Simulation summary

compound  space group  functional  energy of formation [eV/atom]
Mn3Fe3Co2Ni4 intermetallic  #99  r²SCAN  -0.18